rhombohedral MgAl2Se4 (0001)/hexagonal MoTe2 (0001) stack
functional: r²SCAN+rVV10
W_sep: 0.23 J/m^2
shortest distance across the interface: 3.76 angstrom
interfacial dipole: -0.05 eV

tetragonal Ba2ZrO4 (001)/tetragonal BaTiO3 (100) stack
functional: r²SCAN+rVV10
W_sep: 2.93 J/m^2
shortest distance across the interface: 1.96 angstrom
interfacial dipole: -3.40 eV